Calculated properties

* orthorhombic Ag5Pd3Al (space group Imm2), +2.4% equibiaxial strain in (010), other strain components zero: r²SCAN density of states within about 0.2 eV of the Fermi level 0.285 states/eV per atom, energy relative to the unstrained cell 15.26 meV/atom, mean in-plane stress, positive in tension 5.931 GPa
* tetragonal Ba4Hf3Se10 (space group I4/mmm): HSE formation energy -1.86 eV per atom
* cubic ThRhAs (space group F-43m): MS2 volume 22.3 Å³ per atom
* Hf4MgGaN2 (space group P-6m2): PET-OMat-S (machine-learned potential) lowest optical phonon at the zone centre (negative if imaginary) 43.85 cm⁻¹